First-principles data

Ge2TeI2 (R-3m, no. 166) was studied in r²SCAN, where its crystallographic density D_x equals 5.27 g/cm^3, its formation energy ΔE_cp relative to the most competing phases equals 43 meV per atom and its atomisation energy per atom equals 2.68 eV atom⁻¹.